We ran r2SCAN meta-GGA on CuGa2AsS2 (I-4m2) (uniaxial strain ε = -2% along [100]) and found that its theoretical E_g (direct) is 0.416 eV. When Cs2YbCl4 (I4/mmm) is calculated with M06-HF (remark: 4f levels left out), the theoretical E_g (direct) is 10.68 eV. When SnPtSe4 (Imma) is calculated with HSE06 hybrid DFT, the theoretical E_g (direct) is 1.094 eV. When MnRe3Ga4Si4 (I4mm) (uniaxial strain ε = +3% along [110]) is calculated with HSE06 hybrid DFT, the theoretical E_g (direct) is 0.881 eV. When AuCl (I41/amd) is calculated with HSE06@PBE, the theoretical E_g (direct) is 2.355 eV. When LiAgO2 (C2/c) is calculated with evGW0@r2SCAN, the theoretical E_g (direct) is 3.220 eV. When GaAl3SbAs3 (R3m) (uniaxial ε_[1-100] = -3.6%, ε_⊥ = 0) is calculated with M08-HX, the theoretical E_g (direct) is 3.732 eV. When Sr2Ga2Al2TeS7 (Cm) is calculated with r2SCAN meta-GGA, the theoretical E_g (direct) is 3.172 eV.